Calculated properties

* reaction Mo(PhMe)2(g) + 14 H2O(g) → Mo(s) + 14 CO(g) + 22 H2(g): r2SCAN+rVV10//rev-vdW-DF2 (remark: this method missed its lab check, putting depositions too far uphill) electronic energy change of the reaction, ΔE 25.90 eV, reaction Gibbs energy at 200 °C with all gaseous species at partial pressures of 1 bar 7.82 eV, reaction Gibbs energy at 300 °C with all gaseous species at partial pressures of 1 bar 5.04 eV, reaction Gibbs energy at 400 °C with all gaseous species at partial pressures of 1 bar 2.21 eV
* the reaction Ru(CH2CHCHCH2)(CO)3(g) + 11 O3(g) → Ru(s) + 7 CO2(g) + 3 H2(g) + 11 O2(g): RPBE//rev-vdW-DF2 (remark: this method missed its lab check, putting depositions too far uphill) electronic energy change of the reaction, ΔE -38.90 eV, reaction Gibbs energy at 200 °C with all gaseous species at partial pressures of 1 bar -44.78 eV, reaction Gibbs energy at 300 °C with all gaseous species at partial pressures of 1 bar -45.95 eV, reaction Gibbs energy at 400 °C with all gaseous species at partial pressures of 1 bar -47.09 eV
* the reaction TiBr4(g) + 2 Si2H6(g) → TiSi2(s) + 2 SiBr2(g) + 6 H2(g): rev-vdW-DF2 (remark: this method missed its lab check, putting depositions too far uphill) electronic energy change of the reaction, ΔE 2.14 eV, reaction Gibbs energy at 200 °C with all gaseous species at partial pressures of 1 bar -0.85 eV, reaction Gibbs energy at 300 °C with all gaseous species at partial pressures of 1 bar -1.41 eV, reaction Gibbs energy at 400 °C with all gaseous species at partial pressures of 1 bar -1.98 eV
* reaction 1/2 [NiCl2]2(g) + 3 SiH3N(CH3)2(g) → NiSi2(s) + 3 CH3NCH2(g) + SiCl2(g) + 6 H2(g): optB88-vdW//rev-vdW-DF2 (remark: this method missed its lab check, putting depositions too far uphill) electronic energy change of the reaction, ΔE 2.30 eV, reaction Gibbs energy at 200 °C with all gaseous species at partial pressures of 1 bar -2.14 eV, reaction Gibbs energy at 300 °C with all gaseous species at partial pressures of 1 bar -2.91 eV, reaction Gibbs energy at 400 °C with all gaseous species at partial pressures of 1 bar -3.69 eV
* reaction Rh(EtCp)(cod)(g) + 67/2 N2O(g) → Rh(s) + 15 CO2(g) + 7 H2(g) + 67/2 N2(g) + 7/2 H2O(g), cod: 1,5-cyclooctadiene: rev-vdW-DF2 (remark: this method missed its lab check, putting depositions too far uphill) electronic energy change of the reaction, ΔE -75.77 eV, reaction Gibbs energy at 200 °C with all gaseous species at partial pressures of 1 bar -95.50 eV, reaction Gibbs energy at 300 °C with all gaseous species at partial pressures of 1 bar -99.04 eV, reaction Gibbs energy at 400 °C with all gaseous species at partial pressures of 1 bar -102.65 eV
* reaction 2 NiSi(s) + Si2H6(g) → 2 NiSi2(s) + 3 H2(g): r2SCAN+rVV10//rev-vdW-DF2 (remark: not checked against measurements) electronic energy change of the reaction, ΔE -0.69 eV, reaction Gibbs energy at 200 °C with all gaseous species at partial pressures of 1 bar -1.70 eV, reaction Gibbs energy at 300 °C with all gaseous species at partial pressures of 1 bar -1.88 eV, reaction Gibbs energy at 400 °C with all gaseous species at partial pressures of 1 bar -2.07 eV
* the reaction ScCp2Cl(g) + 2 [Al(N(CH3)2)3]2(g) → Al3Sc(s) + AlCl(g) + 12 CH3NCH2(g) + 5 C2H2(g) + 6 H2(g): r2SCAN+rVV10//rev-vdW-DF2 (remark: this method missed its lab check, putting depositions too far uphill) electronic energy change of the reaction, ΔE 37.72 eV, reaction Gibbs energy at 200 °C with all gaseous species at partial pressures of 1 bar 19.02 eV, reaction Gibbs energy at 300 °C with all gaseous species at partial pressures of 1 bar 15.70 eV, reaction Gibbs energy at 400 °C with all gaseous species at partial pressures of 1 bar 12.37 eV
* reaction 3 Ir(CH2CHCH2)(CO)3(g) + 5/3 Si3H8(g) → Ir3Si5(s) + 3 CH3CHCH2(g) + 9 CO(g) + 31/6 H2(g): r2SCAN+rVV10//rev-vdW-DF2 (remark: this method missed its lab check, putting depositions too far uphill) electronic energy change of the reaction, ΔE -2.01 eV, reaction Gibbs energy at 200 °C with all gaseous species at partial pressures of 1 bar -9.90 eV, reaction Gibbs energy at 300 °C with all gaseous species at partial pressures of 1 bar -11.43 eV, reaction Gibbs energy at 400 °C with all gaseous species at partial pressures of 1 bar -12.94 eV
* the reaction Ir(EtCp)(cod)(g) + 9/2 CH3CH2OH(g) → Ir(s) + 9/2 CH3CHO(g) + 15/2 C2H4(g), cod: 1,5-cyclooctadiene: optB88-vdW//rev-vdW-DF2 (remark: this method missed its lab check, putting depositions too far uphill) electronic energy change of the reaction, ΔE 5.77 eV, reaction Gibbs energy at 200 °C with all gaseous species at partial pressures of 1 bar -0.67 eV, reaction Gibbs energy at 300 °C with all gaseous species at partial pressures of 1 bar -1.83 eV, reaction Gibbs energy at 400 °C with all gaseous species at partial pressures of 1 bar -2.98 eV
* reaction 1/2 [Ta(CH3O)5]2(g) + 14 AlH(CH3)2(g) → Al3Ta(s) + 5 Al(CH3O)(CH3)2(g) + 6 Al(CH3)3(g) + 7 H2(g): r2SCAN+rVV10//rev-vdW-DF2 (remark: this method missed its lab check, putting depositions too far uphill) electronic energy change of the reaction, ΔE -7.93 eV, reaction Gibbs energy at 200 °C with all gaseous species at partial pressures of 1 bar -8.85 eV, reaction Gibbs energy at 300 °C with all gaseous species at partial pressures of 1 bar -9.11 eV, reaction Gibbs energy at 400 °C with all gaseous species at partial pressures of 1 bar -9.36 eV
* 1:2:2 reaction of gaseous W(C$_{6}$H$_{6}$)$_{2}$, SiHCl$_{3}$ and H$_{2}$ yielding one formula unit of solid WSi$_{2}$ plus 2 C$_{6}$H$_{6}$(g) and 6 HCl(g): RPBE//rev-vdW-DF2 (remark: this method missed its lab check, putting depositions too far uphill) electronic energy change of the reaction, ΔE 0.45 eV, reaction Gibbs energy at 200 °C with all gaseous species at partial pressures of 1 bar -1.58 eV, reaction Gibbs energy at 300 °C with all gaseous species at partial pressures of 1 bar -2.00 eV, reaction Gibbs energy at 400 °C with all gaseous species at partial pressures of 1 bar -2.42 eV
* net deposition reaction Co(CO)$_{4}$ (g) + 4 SiH$_{3}$Cl (g) -> CoSi$_{2}$ (s) + 2 SiCl$_{2}$ (g) + 4 CO (g) + 6 H$_{2}$ (g): optB88-vdW//rev-vdW-DF2 (remark: this method missed its lab check, putting depositions too far uphill) electronic energy change of the reaction, ΔE 3.48 eV, reaction Gibbs energy at 200 °C with all gaseous species at partial pressures of 1 bar -1.02 eV, reaction Gibbs energy at 300 °C with all gaseous species at partial pressures of 1 bar -1.85 eV, reaction Gibbs energy at 400 °C with all gaseous species at partial pressures of 1 bar -2.69 eV
* reaction Ru(acac)2(CO)2(g) + AlCl3(g) + 5/2 H2(g) → RuAl(s) + 2 CH3CCC(CH3)O(g) + 2 CO(g) + 3 HCl(g) + 2 H2O(g), acac: acetylacetonate: optB88-vdW//rev-vdW-DF2 (remark: this method missed its lab check, putting depositions too far uphill) electronic energy change of the reaction, ΔE 8.14 eV, reaction Gibbs energy at 200 °C with all gaseous species at partial pressures of 1 bar 4.10 eV, reaction Gibbs energy at 300 °C with all gaseous species at partial pressures of 1 bar 3.29 eV, reaction Gibbs energy at 400 °C with all gaseous species at partial pressures of 1 bar 2.49 eV
* the reaction MoO2Cl2(g) + 8 SiHCl3(g) → MoSi2(s) + 3 SiCl4(g) + 2 SiCl3OH(g) + SiCl2(g) + 6 HCl(g): optB88-vdW//rev-vdW-DF2 (remark: this method missed its lab check, putting depositions too far uphill) electronic energy change of the reaction, ΔE 2.61 eV, reaction Gibbs energy at 200 °C with all gaseous species at partial pressures of 1 bar 1.05 eV, reaction Gibbs energy at 300 °C with all gaseous species at partial pressures of 1 bar 0.71 eV, reaction Gibbs energy at 400 °C with all gaseous species at partial pressures of 1 bar 0.38 eV
* reaction 2 Ni(PF3)4(g) + 1/2 Si2Cl6(g) + 3/2 H2(g) → Ni2Si(s) + 8 PF3(g) + 3 HCl(g): rev-vdW-DF2 (remark: this method missed its lab check, putting depositions too far uphill) electronic energy change of the reaction, ΔE 4.37 eV, reaction Gibbs energy at 200 °C with all gaseous species at partial pressures of 1 bar -1.39 eV, reaction Gibbs energy at 300 °C with all gaseous species at partial pressures of 1 bar -2.48 eV, reaction Gibbs energy at 400 °C with all gaseous species at partial pressures of 1 bar -3.55 eV
* reaction Ir(Me-amd)(CO)2(g) + SiH3CH3(g) → IrSi(s) + 3/2 CH3CHNCH3(g) + 1/2 CH2NH(g) + 2 CO(g) + 3/2 H2(g), Me-amd: N,N'-dimethylacetamidinate: optB88-vdW//rev-vdW-DF2 (remark: this method missed its lab check, putting depositions too far uphill) electronic energy change of the reaction, ΔE 1.17 eV, reaction Gibbs energy at 200 °C with all gaseous species at partial pressures of 1 bar -1.25 eV, reaction Gibbs energy at 300 °C with all gaseous species at partial pressures of 1 bar -1.70 eV, reaction Gibbs energy at 400 °C with all gaseous species at partial pressures of 1 bar -2.14 eV
* reaction 2/3 Ru3(CO)12(g) + 3/2 Si2H6(g) → Ru2Si3(s) + 8 CO(g) + 9/2 H2(g): rev-vdW-DF2 (remark: this method missed its lab check, putting depositions too far uphill) electronic energy change of the reaction, ΔE 2.62 eV, reaction Gibbs energy at 200 °C with all gaseous species at partial pressures of 1 bar -4.44 eV, reaction Gibbs energy at 300 °C with all gaseous species at partial pressures of 1 bar -5.77 eV, reaction Gibbs energy at 400 °C with all gaseous species at partial pressures of 1 bar -7.09 eV
* reaction Rh(acac)3(g) + 5/2 SiH2Cl2(g) → RhSi(s) + 3 CH3CCH(g) + 3/2 SiCl2(g) + 3 CH2CO(g) + 2 HCl(g) + 3 H2O(g), acac: acetylacetonate: rev-vdW-DF2 (remark: this method missed its lab check, putting depositions too far uphill) electronic energy change of the reaction, ΔE 11.25 eV, reaction Gibbs energy at 200 °C with all gaseous species at partial pressures of 1 bar 3.47 eV, reaction Gibbs energy at 300 °C with all gaseous species at partial pressures of 1 bar 1.99 eV, reaction Gibbs energy at 400 °C with all gaseous species at partial pressures of 1 bar 0.51 eV
* reaction Pt(CH3)2(cod)(g) + 1/2 Si2Cl6(g) → PtSi(s) + CH2CHCCH(g) + 1/2 C2H4(g) + 3/2 C2H2(g) + 2 CH3(g) + 3 HCl(g), cod: 1,5-cyclooctadiene: optB88-vdW//rev-vdW-DF2 (remark: this method missed its lab check, putting depositions too far uphill) electronic energy change of the reaction, ΔE 10.65 eV, reaction Gibbs energy at 200 °C with all gaseous species at partial pressures of 1 bar 4.69 eV, reaction Gibbs energy at 300 °C with all gaseous species at partial pressures of 1 bar 3.62 eV, reaction Gibbs energy at 400 °C with all gaseous species at partial pressures of 1 bar 2.55 eV
* reaction 12 TiAl(s) + AlH(CH3)2(g) → 13/2 TiAl2(s) + 7/2 TiH2(s) + 2 TiC(s): r2SCAN+rVV10//rev-vdW-DF2 (remark: this method missed its lab check, putting depositions too far uphill) electronic energy change of the reaction, ΔE -8.19 eV, reaction Gibbs energy at 200 °C with all gaseous species at partial pressures of 1 bar -6.82 eV, reaction Gibbs energy at 300 °C with all gaseous species at partial pressures of 1 bar -6.47 eV, reaction Gibbs energy at 400 °C with all gaseous species at partial pressures of 1 bar -6.13 eV